Calculated properties

| crystal | theory | remark | G_ads (harmonic), 10 Pa, 200 °C [eV] | G_ads (harmonic), 10 Pa, 300 °C [eV] | G_ads (harmonic), 10 Pa, 400 °C [eV] |
|---|---|---|---|---|---|
| Ru(EtCp)2 adsorbed on Al/Ru-terminated RuAl(110) | optB88-vdW//rev-vdW-DF2 | the same calculation in rev-vdW-DF2 missed its lab check on binding energies | -0.02 | 0.27 | 0.56 |
| CH2CHNH2 surface species on a NiAl(100) slab with aluminum termination | RPBE//rev-vdW-DF2 | the same calculation in rev-vdW-DF2 missed its lab check on binding energies | -0.33 | -0.04 | 0.25 |